Calculated properties

RPBE predicts that diffusion of Ni along the coincidence interface between Rh(111) and Ti-terminated TiN(111) (matched at 16:13 surface cells, rotated by 13.9°, TiN strained by -0.4% and -0.4%) (remark: the same calculation in r2SCAN missed its lab check; an idealized interface) has an energy penalty for substitutional occupancy by Ni relative to its most stable state there of 0.00 eV.
r2SCAN+rVV10 predicts that the reaction P-O + H2S → P-SH + H-O of one molecule with one P-O bond in P-doped amorphous SiO2 (PSG) with eight Si atoms for every P atom (simulation cell Si$_{32}$P$_4$O$_{74}$) (at one 1.58 Å bond picked for a low transition state, with the attacked P bonded to 4 O, and the leaving O to 1 P and 1 Si at an angle of 143° to the bond, at the transition state) (remark: the glass is a bond-switching model; other bonds change too; the highest of 2 saddles; a higher saddle may lie on the way) has a partial charge of the attacked phosphorus from Bader analysis of 3.36 e, a QTAIM charge of the leaving O atom of -1.54 e, a Bader charge of the sulfur from the molecule of -0.36 e and a Bader charge of the transferred hydrogen of 0.68 e.
r2SCAN+rVV10 predicts that the band of the Si-O stretch of O bonded to La and Si (the higher in wavenumber of 2 such; one mode per cell) at the reacting site before the step La-O-H* + HfCl4 → La-O-HfCl3* + HCl (earlier: LaCp3 binds at O-H and loses Cp as CpH, then H2O replaces the grafted group's Cp with OH, releasing CpH (twice)) on α-cristobalite SiO2(101) with 4.9 single silanols per nm² (1.6 nm² cell) (remark: not checked against measurements; other bonds also changed, which the equation doesn't show) has an IR intensity per cell with the field normal to the surface of 470 km/mol.
HSE06 ΔSCF on r2SCAN geometries predicts that O-site N paired with Hf-site Sc (NO–ScHf) in ordered Hf$_{0.5}$Zr$_{0.5}$O$_2$ (space group Pc, monoclinic) (polar orthorhombic phase, Hf and Zr in alternate (001) planes, charge 0, on the O site with 2 Hf at 2.04 to 2.13 Å and 1 Zr at 2.17 Å, atom: N with 1 O at 1.52 Å, 1 Hf at 2.13 Å, 1 Sc at 2.21 Å and 2 Zr at 2.25 to 2.84 Å, part of the defect) (remark: such values missed their lab check) has a N 1s core-level binding energy shift relative to substitutional N on the O site in charge state -1 of 2.34 eV.
rev-vdW-DF2//r2SCAN+rVV10 predicts that the reaction SiH2Br2(g) → SiH2Br* + Br* (dissociative adsorption; the two halves go to the two atoms of one dimer) at whichever two nearby dimer atoms give the lowest path (bare Si and bare Si) on bare Si(001)-2×1 surface (2.36 nm² cell) (remark: not checked against measurements) has a ΔE$_{ads}$ before reaction (negative if bound) of -0.62 eV.
r2SCAN ΔSCF gives an In atom (neighbours O at 2.09, 2.16, 2.18, 2.18, 2.19 and 2.48 Å; nearest metal Ga at 3.12 Å) in amorphous indium gallium zinc oxide with an atomic ratio of In:Ga:Zn = 2:3:1 (defect-free, quenched sample 7) (remark: not checked against measurements; a learned potential made the glass) a ΔE$_B$(In 3d) with respect to the pristine-film In average of 0.09 eV.
harmonic transition-state theory on optB88-vdW//rev-vdW-DF2 gives the conversion of surface-bound CH$_3$CH(CH$_3$)OH to surface-bound CH$_3$C(CH$_3$)OH and one H adatom on Mo(110) with acac preadsorbed at an areal density of 2.3 nm⁻² (1.75 nm² cell, acac: acetylacetonate) (remark: the same calculation in rev-vdW-DF2 missed its lab check on clean surfaces' barriers; the layer has a lower arrangement that the search missed; the barrier may be too high, as the path starts above the reactants' lowest state; may be too fast, as any rise to the separated fragments isn't counted) a base-10 logarithm of the forward reaction rate constant in s⁻¹ at 200 °C of -0.5, a base-10 logarithm of the forward reaction rate constant in s⁻¹ at 300 °C of 1.9, a base-10 logarithm of the forward reaction rate constant in s⁻¹ at 400 °C of 3.6 and a log10 γ (reaction probability per gas-phase collision with the surface, no blocking by the layer, 300 °C) of -10.3.
DD-PBE0 on HSE06 geometries gives La-site Ge paired with O-site N (GeLa–NO) in hexagonal lanthanum sesquioxide (space group P-3m1, trigonal) (charge +3, spin 1/2, on the O site with 4 La at a mean 2.39 Å, about C1 symmetry, nucleus: O with 1 N at 1.35 Å and 5 La at 2.76 to 3.17 Å, 1.35 Å from the atom with the most spin) a ¹⁷O isotropic hyperfine coupling constant of -27.9 MHz, a ¹⁷O anisotropic hfi parameter (A∥ − a)/2 of -51.9 MHz, a ¹⁷O C$_Q$ of -11.1 MHz and a Voronoi atomic spin population ρ of 0.298 electrons.